SnPt₂STe₂Se₃ in Cm by HSE06+D3(BJ) (remark: doubtful: it includes the strain energy of another functional's geometry) -> SnPt₂SSe₅–SnPt₂STe₅ mixing energy (Cm endmembers as reference) 10.38 meV/atom
SnPt2STe3Se2 in Cm by PET-MAD-S 1.6 (machine-learned potential) (remark: doubtful: it includes the strain energy of another functional's geometry) -> SnPt₂SSe₅–SnPt₂STe₅ mixing energy (Cm endmembers as reference) 25.46 meV/atom